Computed values

According to r2SCAN, Cu on Ti's site in tetragonal BaTiO3 (P4mm) (remark: the perfect host is probably unstable at 0 K) has a nearest-neighbor Cu-O distance (charge state 0) of 1.93 angstrom and an off-center displacement of Cu (charge state 0) of 0.05 angstrom.